Computed values

With r²SCAN, we obtain for Ba2BiF (space group I4/mmm, #139) an energy of formation of -2.24 eV/atom.
With r2SCAN+rVV10, we obtain for Cu2IO6 (space group P42/mnm) a volume of 10.4 Å³/atom.
Calculations on Li2Mg2Te3 (space group Immm, #71) with GGA-PBE yield a density of 3.60 g/cm³, an energy above competing phases of 111 meV/atom and a cohesive energy of 2.76 eV/atom.
Calculations on Li5NS (space group P4/mmm, #123) with r2SCAN+rVV10 yield a net moment of 0.00 μB/atom.